DFT results

| Compound | Space group | Method | Density of states within about 0.2 eV of the Fermi level [states/eV per atom] | Mean Fermi velocity [10⁵ m/s] |
|---|---|---|---|---|
| TaMoCSi | R3m, rhombohedral | DFT (LDA) | 0.812 | 3.744 |